Computed values

| Formula | System | Theory | Remark | ¹¹⁵In quadrupolar coupling constant C_Q [MHz] |
|---|---|---|---|---|
| amorphous InGaZnO4 of low density (5.53 g/cm³) | In atom (bonded to 6 O; 3.74 Å from the defect) at an O vacancy holding two H (charge 0; as two H on metals; the missing O was bonded to 2 In and 1 Zn; nearest metals In at 2.0 Å, Zn at 2.1 Å, In at 2.1 Å, Zn at 3.6 Å and Zn at 3.6 Å) | HSE06 on r2SCAN geometries | such values missed their lab check, which had only other elements; a learned potential made the glass | -187 |